First-principles data

triclinic Li6Nb2PO6 (No. 1), short dopant–dopant distance; DFT-PBEsol (remark: doubtful); calculated widest gap near the Fermi level 0.916 eV
trigonal Li2H6PtO6 (No. 147); r2SCAN+D3(BJ); calculated widest gap near the Fermi level 2.990 eV; calculated gap between filled and empty levels 2.990 eV